First-principles data

| Formula | Space group | Case | Theory | Temperature coefficient of the phonon-limited resistivity at 300 K (r2SCAN, with any spin-orbit correction) [% per K] |
|---|---|---|---|---|
| Ba₃BiO | Pm3̄m, no. 221 | - | Ziman's formula (on r2SCAN's electron-phonon coupling, with PBEsol's spin-orbit correction) | 0.346 |
| B₄ReTc | Pmm2, no. 25 | - | Ziman's formula (on r2SCAN's electron-phonon coupling, with PBEsol's spin-orbit correction) | 0.410 |
| NbW₇ | P4/mmm, no. 123 | - | Ziman's formula (on r2SCAN's electron-phonon coupling, with PBEsol's spin-orbit correction) | 0.372 |
| ScSbTe | P4/nmm | spin-orbit: if heavy | Ziman's formula (on r2SCAN's electron-phonon coupling, with PBEsol's spin-orbit correction) | 0.354 |
| hafnium trialuminide | P4/mmm, no. 123 | - | Ziman's formula (on r2SCAN's electron-phonon coupling, with PBEsol's spin-orbit correction) | 0.391 |
| B₄Hf₂HgNb | P6̄m2, no. 187 | spin-orbit: if heavy | Ziman's formula (on r2SCAN's electron-phonon coupling, with PBEsol's spin-orbit correction) | 0.406 |
| Mo₂Ta | I4/mmm, no. 139 | spin-orbit: if heavy | Ziman's formula (on r2SCAN's electron-phonon coupling, with PBEsol's spin-orbit correction) | 0.378 |
| AlHfZn₂ | P4/mmm, no. 123 | spin-orbit: if heavy | Ziman's formula (on r2SCAN's electron-phonon coupling, with PBEsol's spin-orbit correction) | 0.363 |
| B₆HfSc₂ | P6/mmm, no. 191 | spin-orbit: if heavy | Ziman's formula (on r2SCAN's electron-phonon coupling, with PBEsol's spin-orbit correction) | 0.553 |